Simulation summary

crystal & symmetry & functional & remark & result \\
\hline
GaGeMg$_{2}$Rh$_{4}$ & P4/mmm, tetragonal & r²SCAN, for the best-conducting or the mean polarisation & above a zero of ε1 at 0.91 eV that is too damped to count & lowest plasmon energy for the electric field along the most conductive direction or averaged over directions 18.76 eV \\
Ag$_{4}$Si$_{2}$Sr & Cmmm, orthorhombic & r2SCAN & - & shear modulus G 36 GPa; Young's modulus of elasticity 94 GPa \\